Computed values

According to r2SCAN, rutile vanadium dioxide (001) (slab thickness = 7.0 Å) (remark: doubtful) has a magnetic moment per atom of 0.20 μ_B/atom.